Computed values

| crystal | space group | case | functional | remark | result |
|---|---|---|---|---|---|
| Si–N bond cleavage by F⁻ in the silicon nitride cluster model SiF₃-N(SiH₃)₂ in aqueous solution | - | 6 additional explicit H₂O, etchant at 1 mol L⁻¹, associative reaction path | r²SCAN-D4/SMD//B3LYP-D4 | this method missed its lab check; ωB97M-V's Si-N barriers are far below those from measured etch rates | Gibbs energy barrier at 25 °C (largest rise from the reactants or any minimum reached first) 34.6 kJ/mol; log10 of the Eyring rate per bond in s⁻¹ (25 °C, 1 mol/L of etchant) 6.7 |
| a Ge dangling bond (backed by two Si and one Ge) with added OH near the interface of SiO2 on relaxed Si0.5Ge0.5(001) | - | 1.4 Å into the Si0.5Ge0.5 from interface 1 | r2SCAN meta-GGA | one site in one model; shallow levels aren't counted; a lower structure may be missing; its depth differs with its charge | stable charge across the gap of Si0.5Ge0.5 0.00 e |
| polar orthorhombic (Pca21) ZrO₂ with Ge on 3.12% of the cation sites and Ce on 3.12% of the cation sites | - | stress-free, one Zr₃₀GeCeO₆₄ SQS, monodomain, 1 = long axis, 3 = polarization direction with fluorite as the nonpolar reference | HSE06 hybrid DFT | not checked against measurements | elastic constant C11 310 GPa; elastic constant C22 391 GPa; elastic constant C33 393 GPa; elastic constant C23 132 GPa; elastic constant C13 92 GPa; elastic constant C12 120 GPa |
| amorphous In-Ga-Zn oxide (In:Ga:Zn = 1:2:1) | - | O atom (bonded to 1 Ga and 2 Zn; 2.92 Å from the defect) at interstitial H (charge +1; as a hydroxyl; nearest metals Ga at 2.4 Å, Ga at 2.8 Å, Ga at 2.8 Å, Zn at 2.8 Å and Ga at 2.9 Å) | HSE06 on r²SCAN geometries | such values missed their lab check; a learned potential made the glass; includes a lasting rearrangement of the glass | quadrupole coupling C_Q of ¹⁷O 5.20 MHz |
| amorphous ternary oxide containing indium and gallium in a mole ratio of 1 to 5 | - | Ga atom (neighbours O at 1.81, 1.83, 1.86 and 1.87 Å; nearest metal Ga at 3.02 Å; 2.45 Å from the defect) at interstitial H (charge +1; as a hydroxyl; nearest metals Ga at 2.4 Å, Ga at 2.5 Å, Ga at 2.6 Å, Ga at 3.0 Å and Ga at 3.4 Å) | HSE06 on r²SCAN geometries | such values missed their lab check; a learned potential made the glass | quadrupole coupling C_Q of ⁷¹Ga 15.4 MHz; field-gradient asymmetry η 0.80 |
| wurtzite gallium mononitride | - | F-Si pair (Fᵢ–Si_Ga), charge 0, Cs symmetry, local vibrational mode: the highest of 10 found about its light atoms | r2SCAN meta-GGA | further local modes may be missing | isotope shift of the harmonic wavenumber (¹⁵N in place of ¹⁴N at an N 1.84 Å from the defect's Si) -22.9 cm-1 |
| zincite (zinc monoxide) | - | vacancy-Ag pair (V_O–Ag_Zn), spin-polarized, total moment 1 μB at charge state 0 and 0 μB at charge state -1 | HISS + one-dimensional multiphonon theory with HSE06 coupling | one charge is never the lowest (negative U); other routes probably dominate; such values missed their lab check badly, and real capture can be far faster | direct multiphonon capture cross-section at 300 K (hole capture at charge -1) 1.3e-21 cm² |
| low-cristobalite SiO₂(101) carrying 4.9 single (Q³) SiOH groups per 100 Å² | - | reaction O-Al(NMe2)2* + NH3 → O-Al(NH2)(NMe2)* + HNMe2 (co-reactant's ligand exchange; following O-H* + Al(NMe2)3 → O-Al(NMe2)2* + HNMe2; the grafted Al is bonded to one O and one OH of the surface), simulation box cross-sectional area: 1.63 nm2 | rev-vdW-DF2//r²SCAN+rVV10 | r2SCAN+rVV10 missed its lab check on barriers; a higher saddle may lie on the way; the saddle covers only a later part of the step; the saddle covers only part of the step | reverse barrier (from the adsorbed products) 0.11 eV |
| cubic gold | Fm-3m | Re–vacancy pair moving on the Au sublattice, path: the lowest for long-range travel | DFT (PBEsol) | this method missed its lab check | migration barrier at a hydrostatic volume change of -1.5% 1.809 eV; migration barrier at a hydrostatic volume change of +1.5% 1.660 eV; migration barrier at +2% biaxial strain in the (111) plane in the most favourable orientation 1.712 eV; migration barrier at -1% strain under uniaxial stress along [100] in the most favourable orientation 1.708 eV; migration barrier at +1% strain under uniaxial stress along [100] in the most favourable orientation 1.663 eV |
| bare InP(110) | - | S atom (in SH; bonded to H, and to In of the surface) of the adsorbed product of the step H2S → SH* + H* (H2S dissociates at a bond to H), coverage 0.68 per nm² | r²SCAN ΔSCF on r²SCAN+rVV10 geometries | not checked against measurements; the product may have lower forms | core-level S 2p3/2 binding-energy shift (relative to S bonded to 2 H in gaseous H2S) -4.11 eV; initial-state part of the S 2p3/2 shift (relative to S bonded to 2 H in gaseous H2S) -0.99 eV; final-state (screening) part of the S 2p3/2 shift (relative to S bonded to 2 H in gaseous H2S) -3.12 eV |
| Ru(chd) adsorbed on Al/Ru-terminated RuAl(110) | - | chd: 1,3-cyclohexadiene | optB88-vdW//rev-vdW-DF2 | the same calculation in rev-vdW-DF2 missed its lab check | formation energy (against Ru(s), CH4(g) and H2(g)) 5.64 eV |
| pristine Mo(110) | - | band of the antisymmetric C-H stretch of CH3 bonded to three Mo (one mode per cell) at the reacting site after the step Pt(MeCp)Me3 → Pt(MeCp)Me2* + Me*, computational cell 1.1 nm² in area | r²SCAN+rVV10 | other bonds also changed, which the equation doesn't show; the product may have lower forms | mean length of the stretching bonds 1.127 Å; Cartesian force constant between the bond's two atoms (along the bond) 22.3 eV/Å² |
| amorphous In-Ga-Zn oxide (In:Ga:Zn = 1:3:6) | - | O atom (neighbours Ga at 1.90 Å (which has 4 O), Zn at 1.97 Å (4 O), Zn at 2.02 Å (4 O), Zn at 2.09 Å (4 O); 1.88 Å from the defect) at an O vacancy (charge +2; the missing O was bonded to 1 Ga and 2 Zn; nearest metals Zn at 1.8 Å, Ga at 2.4 Å, Zn at 2.5 Å, Zn at 2.7 Å and Ga at 2.8 Å), 1 eV broadening, energy scale calibrated to ZnO's measured peak | LAK with a full core hole on r²SCAN geometries | such values missed their lab check; a learned potential made the glass; includes a lasting rearrangement of the glass | onset of the O K-edge absorption (where the cross-section reaches 0.25 Mb) 532.48 eV; centroid of the O K-edge absorption (over 528 to 548 eV) 538.39 eV; peak energy of the O K-edge absorption (1st of 3 peaks) 533.7 eV; peak energy of the O K-edge absorption (2nd of 3 peaks) 539.6 eV; peak energy of the O K-edge absorption (3rd of 3 peaks) 545.7 eV |
| antiparallel bilayer of CdI2-type ZnI2 in AbC CbA stacking | - | stacking sequence read from the bottom up, capital letters denote anions | optB86b-vdW | not checked against measurements; sensitive to the choice of valence shells | energy relative to AbC AcB stacking 74.41 meV per unit cell; interlayer spacing between the facing atomic planes 4.153 Å |
| amorphous multicomponent oxide with In, Ga and Zn cations in a mole ratio of 3:1:1 | - | Ga atom (neighbours O at 1.82, 1.88 and 1.92 Å; H at 1.62 Å; nearest metal Ga at 3.09 Å; 1.62 Å from the defect) at an O vacancy holding two H (charge +2; as one H on metal and a hydroxyl; the missing O was bonded to 2 In and 1 Ga; nearest metals Ga at 1.7 Å, In at 2.3 Å, In at 2.9 Å, In at 3.3 Å and Zn at 3.4 Å) | HSE06 on r²SCAN geometries | such values missed their lab check; a learned potential made the glass; includes a lasting rearrangement of the glass | quadrupole coupling C_Q of ⁷¹Ga 17.4 MHz; field-gradient asymmetry η 0.63 |
| Si3N4 on Si(001) | - | N atom (bonded to 3 Si at 1.76 to 1.86 Å; 5.2 Å from the defect's centre; 0.1 Å into the amorphous Si3N4 from the interface) at interstitial H (charge +1; 0.4 Å into the Si from the interface) in a stack | HSE06 ΔSCF | atoms' shifts narrowly missed their lab check; one small model of the interface | core-level N 1s binding-energy shift (relative to the mean line inside the amorphous Si3N4 without the defect) -0.02 eV |
| amorphous Ga-Zn oxide (Ga:Zn = 1:1) | - | O atom (bonded to 1 Ga and 3 Zn; 2.77 Å from the defect) at interstitial H (charge +1; as a hydroxyl; nearest metals Zn at 2.3 Å, Ga at 2.3 Å, Zn at 2.4 Å, Ga at 2.6 Å and Ga at 2.6 Å) | r2SCAN meta-GGA | such values missed their lab check; a learned potential made the glass | quadrupole coupling C_Q of ¹⁷O -3.34 MHz; field-gradient asymmetry η 0.13 |
| A-type lanthanum sesquioxide | - | vacancy-Si pair (V_O–Si_La), charge 0, spin 1/2, on the O site with 4 La at a mean 2.39 Å, about Cs symmetry, nucleus: O with 4 La at 2.36 to 2.41 Å, 4.66 Å from the atom with the most spin | r²SCAN on HSE06 geometries | this charge is never the stable one; in a test radical the isotropic part was over 25% off the all-electron value | isotropic ¹⁷O hyperfine coupling a -2.35 MHz; axial ¹⁷O hyperfine coupling b (A∥ = a + 2b) -1.91 MHz |
| adsorbate-free rutile-type GeO₂(110) | - | reaction Ge* + 2 AlCl3(g) → [2 Al in Ge's place, with 2 Cl adsorbed]* + GeCl4(g) at a top Ge atom (originally bonded to 5 O), periodic surface cell, 1.43 nm² in area | HSE06-D3(BJ)//r²SCAN+rVV10 | not checked against measurements; sensitive to the slab's thickness; the new atom lies far from the old one's site | reaction energy of the conversion -5.07 eV |
| bare (001) surface of monoclinic HfO₂ | - | surface Hf atom (bonded to 5 O, and to N of the adsorbate; 0.9 Å below the adsorbate-free surface's top heavy atom) beside intact adsorbed N2, areal coverage of 0.95 per square nanometer | HSE06 ΔSCF on r²SCAN+rVV10 geometries | its lab check passed, but had no case like this; the surface is metastable, as it has a lower form; less sure for a transition metal in a compound | core-level Hf 4f7/2 binding-energy shift (relative to the substrate's own line) 0.14 eV |
| bilayer of a-HfO₂ on top of a-InGaZn₄O₇ | - | O atom (bonded to 2 Zn at 2.06 to 2.20 Å, 1 In at 2.14 Å and 1 Hf at 2.16 Å; 3.1 Å from the defect's centre; 1.0 Å into the amorphous InGaZn4O7 from the interface) at an O vacancy (charge +2; 0.6 Å into the amorphous InGaZn4O7 from the interface) in a stack | r²SCAN ΔSCF on HSE06 geometries | atoms' shifts narrowly missed their lab check; one small model of the interface; includes a wider rearrangement of the stack | core-level O 1s binding-energy shift (relative to the same atom without the defect) 0.58 eV |
| the gas-phase dissociative ionization e⁻ + NbCl4(NHtBu) → NbCl4 + NHtBu⁺ (rearranged) + 2 e⁻ | - | - | ωB97M-V//ωB97X-D3(BJ) | not checked against measurements | thermochemical threshold energy at 0 K 7.47 eV |
| AlH(CH₃)₂ + PH₃ → Al(CH₃)₂(PH₂) + H₂ (gas-phase protonolysis) | - | - | transition-state theory with Eckart tunneling on r²SCAN-D4//ωB97X-D3(BJ) | the same calculation in ωB97M-V missed its lab check on rates | log10 of the rate constant in cm³ molecule⁻¹ s⁻¹ (100 °C, high-pressure limit) -18.5; log10 of the rate constant in cm³ molecule⁻¹ s⁻¹ (200 °C, high-pressure limit) -17.5; log10 of the rate constant in cm³ molecule⁻¹ s⁻¹ (300 °C, high-pressure limit) -16.8; log10 of the rate constant in cm³ molecule⁻¹ s⁻¹ (400 °C, high-pressure limit) -16.2 |
| wurtzite aluminium nitride | P6₃mc | Mg-Hf pair (Mg_Al–Hf_Al), charge -1, spin 1/2, about Cs symmetry, nucleus: Al with 4 N at 1.87 to 1.90 Å, 5.27 Å from the atom with the most spin | DD-PBE0 on HSE06 geometries | - | quadrupole coupling eQVzz/h of ²⁷Al 2.20 MHz; net spin on the atom (in its Voronoi cell) 0.009 electrons |